DFT results

Task: estimate the transition-state theory on r²SCAN+rVV10 result for the ligand transfer F* + SiBr4 → Br* + SiFBr3, which hands Br to a top Hf atom (originally bonded to 5 F and 1 O) on amorphous HfO2 with 6.7 F per nm² (1.19 nm² cell) (remark: this method missed its lab check on barriers; a higher saddle may lie on the way; one patch of a glass that a learned potential made; the barrier may be largely the molecule's release from another site; the surface is metastable, as it has a lower form).
Answer: log10(rate/s⁻¹) per free site, from the gas at 1 Torr and 150 °C -1.7, log10(rate/s⁻¹) per free site, from the gas at 1 Torr and 250 °C -1.4, log10(rate/s⁻¹) per free site, from the gas at 1 Torr and 350 °C -1.2, log10(k/s⁻¹) from the adsorbed state at 150 °C 1.6, log10(k/s⁻¹) from the adsorbed state at 250 °C 3.5 and log10(k/s⁻¹) from the adsorbed state at 350 °C 4.8

Task: estimate the PBE0-D3(BJ)//ωB97X-D3(BJ) result for the gas-phase ion-pair formation e⁻ + InH(OH2) → InH⁻ + H2O⁺ + e⁻ (remark: not checked against measurements).
Answer: thermochemical threshold at 0 K 12.31 eV

Task: estimate the rev-vdW-DF2//r²SCAN+rVV10 result for the reaction O-H* + O-AlCl2* → (O)2AlCl* + HCl (later ligand exchange; following O-H* + AlCl3 → O-AlCl2* + HCl; the grafted Al is bonded to one O and one OH of the surface) on amorphous InGaZnO4 with 6.9 OH per nm² (1.16 nm² cell) (remark: not checked against measurements; may be largely strain; one patch of a glass that a learned potential made; other bonds change too).
Answer: reaction energy including product desorption 1.63 eV

Q: What does PBE0-D3(BJ)//ωB97X-D3(BJ) give for the gas-phase dissociation Co(tBu-dad) → Co + tBu-dad (tBu-dad: 1,4-di-tert-butyl-1,4-diazabutadiene) (remark: not checked against measurements; a ground state's spin is unsure)?
A: The ΔE$_{diss}$(0 K) is 2.10 eV.